First-principles data

Task: estimate the DFT (r2SCAN) result for interstitial O at the asymmetric 40.5° grain boundary (5 -14 3)/(-5 -13 6) (Σ23) in bcc Mo (site ranked 45 of 86 from the most stable by a learned potential, 0.66 solute atoms per nm²).
Answer: closest O-Mo approach 1.96 Å, Bader charge q_B of the O impurity -1.21 e and volume of the O solute's Voronoi cell 12.2 Å³